DFT results

crystal; theory; remark; E_TS − E_IS, with the reactants adsorbed separately as the initial state [eV]
conversion of adsorbed CHCHCHCCHCH and adsorbed oxygen into adsorbed CHCHCCHCHC and adsorbed OH on Rh(100); rev-vdW-DF2; this method missed its lab check; 0.65